Simulation summary

A (10-14) slab of Ba6In5N (R-3c, rhombohedral) (top layer Ba, then Ba and 2 In) was studied in DFT (r2SCAN), where its workfunction equals 2.72 eV.
Within DFT (r2SCAN), a (1 0 0) slab of HoZn3 (Pnma, orthorhombic) (top layer Zn, then HoZn) is found to have a workfunction of 3.73 eV.
Within DFT (r2SCAN), a (1 1 1) slab of Heusler Ru2FeSi (top layer Si, then Ru) is found to have a workfunction of 5.21 eV.
The (11-21) surface of DyMgIn (P-62m) (ending in MgIn over Dy) was studied in DFT (r2SCAN), where its workfunction equals 3.78 eV.
A (1 1 0) slab of α-pentatantalum trisilicide (top layer 2 Ta, then Si) was studied in DFT (r2SCAN), where its workfunction equals 4.16 eV.
The (001) surface of Cd2Sn2Sb3P (C2) (ending in Sb over Cd) was studied in r2SCAN+rVV10, where its workfunction equals 4.41 eV.
A (1 1 1) slab of C15 HfMo2 (top layer a half layer of Mo, then Hf) was studied in DFT (r2SCAN), where its workfunction equals 3.15 eV.
A (1 0 1) slab of Ba2PdGa10 (I4/mmm, tetragonal) (top layer Ga, then Pd) was studied in DFT (r2SCAN), where its workfunction equals 3.73 eV.
Within DFT (r2SCAN), a (1 0 0) slab of Co2VGa (Fm-3m, cubic) (top layer 2 Co, then VGa) is found to have a workfunction of 4.18 eV.
Within DFT (r2SCAN), a (1 1 0) slab of AlIrO4 (Cmmm, orthorhombic) (top layer O, then Al) is found to have a workfunction of 8.17 eV.
A (1 0 1) slab of B19 NbPt (top layer Nb, then Pt) was studied in DFT (r2SCAN), where its workfunction equals 4.12 eV.
Within DFT (r2SCAN), the (10-11) surface of ErMn2 (P63/mmc) (ending in half a plane of Mn over Er) is found to have a workfunction of 2.88 eV.
A (1 1 1) slab of pyrochlore Lu2V2O7 (top layer 3 O, then LuV3) was studied in DFT (r2SCAN), where its workfunction equals 3.72 eV.
Within DFT (r2SCAN), a (1 0 0) slab of Zr21S8 (I4/m, tetragonal) (top layer Zr, then S) is found to have a workfunction of 3.44 eV.
Within DFT (r2SCAN), the (001) surface of tetragonal Mn3Ge (I4/mmm) (ending in 2 Mn over MnGe) is found to have a workfunction of 4.37 eV.
Within DFT (r2SCAN), the (100) surface of NiGe (C2/m) (ending in Ge over Ni) is found to have a workfunction of 4.70 eV.
Within DFT (r2SCAN), the (001) surface of Ti4MoC4 (I4/m) (ending in Ti4MoC4 over Ti4MoC4) is found to have a workfunction of 3.99 eV.
A (0001) slab of Sr6Ga5N (R-3c, rhombohedral) (top layer a half layer of Ga, then 3 Sr) was studied in DFT (r2SCAN), where its workfunction equals 3.92 eV.
Within DFT (r2SCAN), a (0 0 1) slab of La2Pd2AsPO2 (P4mm, tetragonal) (top layer La, then 2 O, La and P) is found to have a workfunction of 3.19 eV.
Within DFT (r2SCAN), a (01-12) slab of Nb2V3Cr (R-3m, rhombohedral) (top layer Nb, then 2 V) is found to have a workfunction of 3.81 eV.
Within r2SCAN+rVV10, the (01-12) surface of Zn2GaCr3Te8 (R-3m) (ending in half a plane of Cr2Te4 over Zn) is found to have a workfunction of 5.00 eV.
A (1 0 1) slab of YIrSi3 (I4mm, tetragonal) (top layer Si, then Si and Ir) was studied in DFT (r2SCAN), where its workfunction equals 4.77 eV.
Within DFT (r2SCAN), a (10-11) slab of BaGe4O9 (barium tetragermanate) (P321, trigonal) (top layer a half layer of O, then Ge) is found to have a workfunction of 6.52 eV.
Within DFT (r2SCAN), a (0 0 1) slab of LaAl4 (I4/mmm, tetragonal) (top layer a half layer of La, then Al) is found to have a workfunction of 2.99 eV.